Within r2SCAN, Ge5C3 (P-43m) (+2% uniaxial strain along [001]) is found to have a minimum optical phonon frequency ω_min at the Γ point (imaginary modes negative) of 144.7 cm⁻¹.